DFT results

Compound	Space group	Method	Result
C10H16CuIN4Se2	C2/c	r2SCAN+rVV10	2p-projected electron count per C site in the occupied bands 2.7; barycentre of the filled part of the C 2p band referenced to the valence band edge Ev -6.44 eV; 4p-projected electron count per Se site in the occupied bands 4.4; barycentre of the filled part of the Se 4p band referenced to the valence band edge Ev -2.53 eV; 5p-projected electron count per I site in the occupied bands 5.6; barycentre of the filled part of the I 5p band referenced to the valence band edge Ev -1.80 eV
intermetallic Ba8RhPd2In	P2/m	r2SCAN	5p-projected electron count per Ba site in the occupied bands 6.0; centre of gravity of the occupied Ba 5p states with respect to the Fermi energy -14.28 eV; 4d-projected electron count per Rh site in the occupied bands 9.1; centre of gravity of the occupied Rh 4d states with respect to the Fermi energy -1.77 eV; 4d-projected electron count per Pd site in the occupied bands 9.7; centre of gravity of the occupied Pd 4d states with respect to the Fermi energy -2.78 eV
barium gold silicide (Ba3AuSi2)	P2_1/c	r2SCAN	5p-projected electron count per Ba site in the occupied bands 6.0; centre of gravity of the occupied Ba 5p states with respect to the Fermi energy -14.19 eV; 5d-projected electron count per Au site in the occupied bands 9.7; centre of gravity of the occupied Au 5d states with respect to the Fermi energy -4.90 eV; 3p-projected electron count per Si site in the occupied bands 3.8; centre of gravity of the occupied Si 3p states with respect to the Fermi energy -2.02 eV
intermetallic TiRhPtAu	I-4m2	r2SCAN	5d-projected electron count per Au site in the occupied bands 9.6; centre of gravity of the occupied Au 5d states with respect to the Fermi energy -5.04 eV
intermetallic TaNbPt14	P4/mmm	r2SCAN	5d-projected electron count per Ta site in the occupied bands 3.7; centre of gravity of the occupied Ta 5d states with respect to the Fermi energy -4.07 eV; 4d-projected electron count per Nb site in the occupied bands 4.0; centre of gravity of the occupied Nb 4d states with respect to the Fermi energy -3.92 eV; 5d-projected electron count per Pt site in the occupied bands 8.9; centre of gravity of the occupied Pt 5d states with respect to the Fermi energy -3.54 eV
yttrium iridium tin germanide (Y2Ir4SnGe3)	P-4m2	r2SCAN	4d-projected electron count per Y site in the occupied bands 1.9; centre of gravity of the occupied Y 4d states with respect to the Fermi energy -2.78 eV; 5d-projected electron count per Ir site in the occupied bands 8.1; centre of gravity of the occupied Ir 5d states with respect to the Fermi energy -3.03 eV; 5s-projected electron count per Sn site in the occupied bands 1.3; centre of gravity of the occupied Sn 5s states with respect to the Fermi energy -8.51 eV
intermetallic Nd2Zn5Pb	Cmcm	r2SCAN	6p-projected electron count per Pb site in the occupied bands 3.4; centre of gravity of the occupied Pb 6p states with respect to the Fermi energy -2.15 eV
Ag2Zn(CO3)2	C2/m	r2SCAN	4d-projected electron count per Ag site in the occupied bands 9.9; barycentre of the filled part of the Ag 4d band referenced to the valence band edge Ev -1.64 eV; 3d-projected electron count per Zn site in the occupied bands 10; barycentre of the filled part of the Zn 3d band referenced to the valence band edge Ev -5.00 eV; 2p-projected electron count per C site in the occupied bands 1.4; barycentre of the filled part of the C 2p band referenced to the valence band edge Ev -7.00 eV
intermetallic Nb3Ru2Ir	Cmmm	r2SCAN	4d-projected electron count per Nb site in the occupied bands 4.1; centre of gravity of the occupied Nb 4d states with respect to the Fermi energy -2.92 eV; 4d-projected electron count per Ru site in the occupied bands 7.3; centre of gravity of the occupied Ru 4d states with respect to the Fermi energy -2.85 eV; 5d-projected electron count per Ir site in the occupied bands 7.9; centre of gravity of the occupied Ir 5d states with respect to the Fermi energy -3.47 eV
LaIrIn	Pnma	r2SCAN	5d-projected electron count per La site in the occupied bands 2.2; centre of gravity of the occupied La 5d states with respect to the Fermi energy -2.51 eV; 4f-projected electron count per La site in the occupied bands 0.2; centre of gravity of the occupied La 4f states with respect to the Fermi energy -1.70 eV; 5d-projected electron count per Ir site in the occupied bands 8.1; centre of gravity of the occupied Ir 5d states with respect to the Fermi energy -2.23 eV
tungsten boride (WB2)	R-3m	r2SCAN	5d-projected electron count per W site in the occupied bands 4.9; centre of gravity of the occupied W 5d states with respect to the Fermi energy -4.36 eV; 2p-projected electron count per B site in the occupied bands 2.5; centre of gravity of the occupied B 2p states with respect to the Fermi energy -6.21 eV
uranium nickel carbide (UNiC2)	P4/nmm	r2SCAN	6d-projected electron count per U site in the occupied bands 2.6; centre of gravity of the occupied U 6d states with respect to the Fermi energy -4.15 eV; 5f-projected electron count per U site in the occupied bands 2.8; centre of gravity of the occupied U 5f states with respect to the Fermi energy -1.03 eV; 3d-projected electron count per Ni site in the occupied bands 8.7; centre of gravity of the occupied Ni 3d states with respect to the Fermi energy -2.60 eV
CaBiIn2O6	R3	r2SCAN	6s-projected electron count per Bi site in the occupied bands 1.5; barycentre of the filled part of the Bi 6s band referenced to the valence band edge Ev -8.85 eV; 6p-projected electron count per Bi site in the occupied bands 1.2; barycentre of the filled part of the Bi 6p band referenced to the valence band edge Ev -4.21 eV; 5s-projected electron count per In site in the occupied bands 0.6; barycentre of the filled part of the In 5s band referenced to the valence band edge Ev -5.59 eV
intermetallic Ca2PdPt3	R-3m	r2SCAN	4d-projected electron count per Pd site in the occupied bands 9.4; centre of gravity of the occupied Pd 4d states with respect to the Fermi energy -3.14 eV; 5d-projected electron count per Pt site in the occupied bands 9.2; centre of gravity of the occupied Pt 5d states with respect to the Fermi energy -3.32 eV
sodium europium aluminum phosphide (Na3Eu3AlP4)	P6_3mc	r2SCAN	5d-projected electron count per Eu site in the occupied bands 1.5; 4f-projected electron count per Eu site in the occupied bands 6.9; centre of gravity of the occupied Eu 4f states with respect to the Fermi energy -0.32 eV; 3p-projected electron count per Al site in the occupied bands 1.8; 3p-projected electron count per P site in the occupied bands 4.1; centre of gravity of the occupied P 3p states with respect to the Fermi energy -2.79 eV
Cu3Nb(PO4)4	Pm	r2SCAN	2p-projected electron count per O site in the occupied bands 5.0; centre of gravity of the occupied O 2p states with respect to the Fermi energy -4.28 eV